Calculated properties

Compound & Case & Method & Remark & Result \\
\hline
amorphous Si$_3$N$_4$ film surface with NH$_2$ and NH site densities of 4.3 and 4.3 nm⁻², respectively & reaction N-H* + Hf(NMe2)4 → N-Hf(NMe2)3* + HNMe2 (Hf(NMe2)4 = tetrakis(dimethylamido)hafnium) at a full inhibitor layer of benzotriazole (bound by benzotriazole + NH2* → C6H4N3* + NH3; 3.4 per nm²), less one molecule per cell,, 1.16 nm² cell, gas at 10 Pa & transition-state theory on ωB97M-V//r²SCAN+rVV10 & not checked against measurements; its edge-sharing tetrahedra may be unusually reactive; one patch of a glass that a learned potential made; the slab has a lower form; with estimated vibrations & log10 of the net rate per site in s⁻¹, ignoring competing reactions (150 °C) -10.1; log10 of the net rate per site in s⁻¹, ignoring competing reactions (250 °C) -9.5; log10 of the net rate per site in s⁻¹, ignoring competing reactions (350 °C) -9.0 \\
bare W(110) & reaction HfCp(NMe2)3 → C11H22HfN3* + H* (by C-H scission; HfCp(NMe2)3 = (cyclopentadienyl)tris(dimethylamido)hafnium) at a full inhibitor layer of hexafluoroacetylacetone (enol) (bound by Hhfac → C5HO2F6* + ½ H2; 2.0 per nm²), 1.48 nm² cell, gas at 10 Pa & transition-state theory on r²SCAN+rVV10 & not checked against measurements; a product has no bond to the surface, and might desorb; assumes that the H is carried off; with estimated vibrations & log10 of the net rate per site in s⁻¹, ignoring competing reactions (150 °C) 1.0; log10 of the net rate per site in s⁻¹, ignoring competing reactions (250 °C) -0.5; log10 of the net rate per site in s⁻¹, ignoring competing reactions (350 °C) -1.6 \\
clean (111) facet of Cu & reaction Hf(NMe2)4 → Hf(NMe2)3* + NMe2* (Hf(NMe2)4 = tetrakis(dimethylamido)hafnium) at a full inhibitor layer of ethanol (bound by EtOH → C2H5O* + ½ H2; 4.7 per nm²), less one molecule per cell,, 1.48 nm² cell, gas at 10 Pa & transition-state theory on r²SCAN+rVV10 & not checked against measurements; a product has no bond to the surface, and might desorb; an unconfirmed saddle; includes a rearrangement of the surface; the inhibitors move aside, over an unknown barrier; the product can fall back, so it assumes a further step that takes 1 s; with estimated vibrations & log10 of the net rate per site in s⁻¹, ignoring competing reactions (150 °C) -7.2; log10 of the net rate per site in s⁻¹, ignoring competing reactions (250 °C) -9.4; log10 of the net rate per site in s⁻¹, ignoring competing reactions (350 °C) -10.8 \\
amorphous SiO$_2$ with 4.1 OH/nm² & reaction O-H* + Ru(EtCp)2 → O-Ru(EtCp)* + EtCpH (Ru(EtCp)2 = bis(ethylcyclopentadienyl)ruthenium) at a full inhibitor layer of methanesulfonic acid (bound by MeSO3H + OH* → CH3SO3* + H2O; 3.4 per nm²), less one molecule per cell,, 1.45 nm² cell, gas at 10 Pa & transition-state theory on optB88-vdW//r²SCAN+rVV10 & not checked against measurements; from a constrained structure, not a true saddle; one patch of a glass that a learned potential made; the slab has a lower form; with estimated vibrations & log10 of the net rate per site in s⁻¹, ignoring competing reactions (150 °C) -23.9; log10 of the net rate per site in s⁻¹, ignoring competing reactions (250 °C) -20.0; log10 of the net rate per site in s⁻¹, ignoring competing reactions (350 °C) -17.3 \\
amorphous HfO2 with 6.7 OH per nm² & reaction Ti(NMe2)4 → Ti(NMe2)3* + NMe2* (Ti(NMe2)4 = tetrakis(dimethylamido)titanium), 1.19 nm² cell, gas at 10 Pa & transition-state theory on ωB97M-V//r²SCAN+rVV10 & r2SCAN+rVV10 missed its lab check on sticking probabilities; a lower path may exist; includes a rearrangement of the surface; one patch of a glass that a learned potential made; the product can fall back, so it assumes a further step that takes 1 s; with estimated vibrations & log10 of the net rate per site in s⁻¹, ignoring competing reactions (150 °C) -10.6; log10 of the net rate per site in s⁻¹, ignoring competing reactions (250 °C) -11.5; log10 of the net rate per site in s⁻¹, ignoring competing reactions (350 °C) -12.7; log10 of the net rate per site in s⁻¹, ignoring competing reactions (450 °C) -13.6 \\
amorphous Al2O3 with 7.2 OH per nm² & reaction O-H* + MoOCl4 → O-MoOCl3* + HCl at a full inhibitor layer of butylphosphonic acid (bound by BuPO3H2 + OH* → PC4H10O3* + H2O; 5.4 per nm²), less one molecule per cell,, 1.11 nm² cell, gas at 10 Pa & transition-state theory on optB88-vdW//r²SCAN+rVV10 & not checked against measurements; from a constrained structure, not a true saddle; one patch of a glass that a learned potential made; the reference layer relaxed to a lower form; the slab has a lower form; the true top may be higher; with estimated vibrations & log10 of the net rate per site in s⁻¹, ignoring competing reactions (250 °C) -9.1; log10 of the net rate per site in s⁻¹, ignoring competing reactions (400 °C) -7.2; log10 of the net rate per site in s⁻¹, ignoring competing reactions (550 °C) -6.0 \\
hydroxylated monoclinic ZrO$_2$($\bar{1}$11) with 4.5 bridging OH nm⁻² & reaction O-H* + Hf(NMe2)4 → O-Hf(NMe2)3* + HNMe2 (Hf(NMe2)4 = tetrakis(dimethylamido)hafnium) at a full inhibitor layer of acetylacetone (enol) (bound by Hacac + OH* → C5H7O2* + H2O; 3.0 per nm²), 1.33 nm² cell, gas at 10 Pa & transition-state theory on r²SCAN+rVV10 & not checked against measurements; a higher saddle may lie on the way; an unconfirmed saddle; the separated products may be too high; with estimated vibrations & log10 of the net rate per site in s⁻¹, ignoring competing reactions (150 °C) -33.1; log10 of the net rate per site in s⁻¹, ignoring competing reactions (250 °C) -28.2; log10 of the net rate per site in s⁻¹, ignoring competing reactions (350 °C) -24.8 \\
pristine TiN(100) & reaction C6H6 → C6H5* + H* (by C-H scission, on the surface's metal atoms), 1.16 nm² cell, gas at 10 Pa & transition-state theory on optB88-vdW//r²SCAN+rVV10 & r2SCAN+rVV10 missed its lab check on sticking probabilities; assumes that the H is carried off; its electronic state is in doubt & log10 of the net rate per site in s⁻¹, ignoring competing reactions (150 °C) -10.6; log10 of the net rate per site in s⁻¹, ignoring competing reactions (250 °C) -8.2; log10 of the net rate per site in s⁻¹, ignoring competing reactions (350 °C) -6.6; log10 of the net rate per site in s⁻¹, ignoring competing reactions (450 °C) -5.4 \\
clean (0001) facet of Ru & reaction Hf(NMe2)4 → C8H23HfN4* + H* (by C-H scission; Hf(NMe2)4 = tetrakis(dimethylamido)hafnium) at a full inhibitor layer of iodoethane (bound by EtI → C2H4* + I* + ½ H2; 2.5 per nm²), 1.57 nm² cell, gas at 10 Pa & transition-state theory on optB88-vdW//r²SCAN+rVV10 & not checked against measurements; assumes that the H is carried off; with estimated vibrations & log10 of the net rate per site in s⁻¹, ignoring competing reactions (150 °C) -2.5; log10 of the net rate per site in s⁻¹, ignoring competing reactions (250 °C) -3.4; log10 of the net rate per site in s⁻¹, ignoring competing reactions (350 °C) -3.9 \\
amorphous MoO3 with 4.1 OH per nm² (a model of molybdenum's native oxide) & reaction O-H* + Ru(dmbd)(CO)3 → O-Ru(CO)3(dmbd·H)* (Ru(dmbd)(CO)3 = tricarbonyl(2,3-dimethylbutadiene)ruthenium), 1.46 nm² cell, gas at 10 Pa & transition-state theory on r²SCAN+rVV10 & this method missed its lab check on sticking probabilities; a lower path may exist; a structure isn't fully relaxed; an electron probably moves on adsorption; one patch of a glass that a learned potential made; the path was followed in a higher electronic state; the product can fall back, so it assumes a further step that takes 1 s & log10 of the net rate per site in s⁻¹, ignoring competing reactions (150 °C) -1.9; log10 of the net rate per site in s⁻¹, ignoring competing reactions (250 °C) -4.3; log10 of the net rate per site in s⁻¹, ignoring competing reactions (350 °C) -6.0; log10 of the net rate per site in s⁻¹, ignoring competing reactions (450 °C) -7.2 \\
clean (110) facet of Mo & reaction Mo(C6H6)2 → C12H11Mo* + H* (by C-H scission) at a full inhibitor layer of butanethiol (bound by BuSH → C4H9S* + ½ H2; 5.9 per nm²), 1.54 nm² cell, gas at 10 Pa & transition-state theory on r²SCAN+rVV10 & not checked against measurements; a structure isn't fully relaxed; from a constrained structure, not a true saddle; the final products' energy is unknown; the inhibitors move aside, over an unknown barrier; with estimated vibrations & log10 of the net rate per site in s⁻¹, ignoring competing reactions (150 °C) -73.9; log10 of the net rate per site in s⁻¹, ignoring competing reactions (250 °C) -59.9; log10 of the net rate per site in s⁻¹, ignoring competing reactions (350 °C) -50.4 \\